rSCAN gives BaSrO2 (P-6m2, No. 187) (-1% uniaxial strain along [11-20]) a computed band-gap energy of 3.16 eV.
HLE16 predicts that GeBr3 (R-3) has a computed band-gap energy of 2.97 eV.
PBE0 predicts that Al2AsSb (Aem2, No. 39) has a computed band-gap energy of 2.32 eV.
hybrid DFT (HSE06) predicts that Sr3Mg4Y (P4/mmm, No. 123) has a computed band-gap energy of 0.00 eV.
DFT (PBEsol) predicts that Al4N2PAs (R3m, No. 160) (+3.6% biaxial strain in the (11-20) plane) has a computed band-gap energy of 0.00 eV.
DFT (PBEsol) gives TiCrPd4 (C2/m) (remark: not the ground state) a computed band-gap energy of 0.00 eV.
DFT (r2SCAN) predicts that Zr3NiGe2Si2 (Pmm2, No. 25) (at 20 GPa) has a computed band-gap energy of 0.00 eV.
r2SCAN+D3(BJ) predicts that C12H16CdN2Te8 (C2/m) has a computed band-gap energy of 0.00 eV.
hybrid DFT (HSE06) gives PbZnSTe (I-4m2) a computed band-gap energy of 0.32 eV.
hybrid DFT (HSE06) gives NbRuFeIn (F-43m, No. 216) (-1.5% biaxial strain in the (001) plane) a computed band-gap energy of 0.83 eV.
hybrid DFT (HSE06) predicts that vacancy-ordered double perovskite Rb2SeBr6 (+1.2% uniaxial strain along [111]) has a computed band-gap energy of 2.68 eV.
DFT (r2SCAN) predicts that Cu4In2Sn (R-3m) (at 3 GPa) has a computed band-gap energy of 0.00 eV.
MS2 gives Cd3ZnS3Te (P3m1, No. 156) (at 4 GPa) (remark: doubtful: the gap is so narrow that the bands may be crossed or inverted) a computed band-gap energy of 0.12 eV.
hybrid DFT (HSE06) gives In3Al3P2As4 (P3m1, No. 156) (-1.5% biaxial strain in the (0001) plane) a computed band-gap energy of 1.37 eV.
HSE12s predicts that Zr2IClBr4 (Cm, No. 8) (Cm order with 67% unlike pairs) has a computed band-gap energy of 1.10 eV.
DFT (r2SCAN) predicts that PdNi3 (C2/m, No. 12) (no spin) has a computed band-gap energy of 0.00 eV.